Simulation summary

crystal  case  method  remark  O-C distance at the transition state (a bond that the reaction breaks) [Å]  lower bound on the transition state's imaginary frequency [cm-1]
Pt(111) clean surface  reaction OMe* → O* + CH3* (ligand's decomposition on a metal; following MeOH → OMe* + H), 1.07 nm² surface cell  r2SCAN+rVV10  its electronic state is in doubt  1.87  611